Calculated properties

formula	space group	theory	result
HgP2	No. 194	r2SCAN+rVV10	bulk-to-shear modulus ratio 1.78; vl 3.01 km/s; shear wave velocity 1.70 km/s; average elastic wave velocity vm 1.90 km/s; Debye temperature θD 200 K; minimum phonon thermal conductivity 0.45 W m-1 K-1
C8H9NO4S	No. 2	r2SCAN+rVV10	modulus of rigidity 5.1 GPa; Young's modulus of elasticity 13.4 GPa; Poisson ratio (ν) 0.31; ρ_calc 1.60 g/cc; bulk modulus 11.4 GPa; universal anisotropy index (5G_V/GR + KV/KR − 6) 6.8
BiMn2I8	No. 12	r2SCAN+U+rVV10	absolute local spin moment on Mn including SOC 4.46 Bohr magnetons
KTlIn2I4	No. 10	r2SCAN+rVV10	E_hull 43 meV/atom; atomization energy per atom 2.62 eV atom⁻¹; ρ_calc 4.86 g/cc; formation enthalpy with spin-orbit coupling -0.789 eV atom⁻¹
NaCoRhF6	P312	r2SCAN+U	in-plane electron effective mass m*ab 7.5 m₀; electron m* (∥ c) 4.8 m₀
Rb2Al2P2S9	No. 31	r2SCAN+rVV10	number of electrons in occupied 4p states per Rb atom 6.0; occupied Rb 4p band center relative to the valence band maximum -9.80 eV; number of electrons in occupied 3p states per Al atom 1.6; number of electrons in occupied 3p states per P atom 2.8; number of electrons in occupied 3p states per S atom 4.7; occupied S 3p band center relative to the valence band maximum -2.13 eV
FeNbO4	Pna21	r2SCAN+U	electron effective mass along a 5.3 m₀; electron effective mass along b 6.5 m₀; electron m* (∥ c) 6.5 m₀
CaMg30SnO32	P4/mmm	DFT-r2SCAN	computed band gap Eg 2.44 eV
BaPt3GeP	Cmcm	DFT-r2SCAN	L* value 73; redness (a*) 4; CIELAB b* -2; metric chroma C*ab 5
BiCu3O4	No. 223	r2SCAN+U	heat of formation -0.82 eV atom⁻¹
Ta5S8	No. 194	DFT-r2SCAN	net spin moment 0.09 Bohr magnetons per atom
ScSe2	No. 12	DFT-r2SCAN	bulk-to-shear modulus ratio 1.59; vl 4.22 km/s; shear wave velocity 2.47 km/s; average elastic wave velocity vm 2.74 km/s; Debye temperature θD 281 K; minimum phonon thermal conductivity 0.60 W m-1 K-1